First-principles data

Cs$_{2}$AgAuTe$_{2}$ (P$\bar{6}$m2, No. 187), uniaxial [0001] strain of -1% / BEEF-vdW (remark: without LO-TO splitting) / top zone-centre optical mode 115 cm⁻¹
V2MoTe6 (C2/m) / r2SCAN+D3(BJ) (remark: without LO-TO splitting) / top zone-centre optical mode 323 cm⁻¹
Hf3Au2 (I4/mmm) / r2SCAN (remark: without LO-TO splitting) / top zone-centre optical mode 146 cm⁻¹
L10 FePt / optB88-vdW (remark: without LO-TO splitting) / top zone-centre optical mode 225 cm⁻¹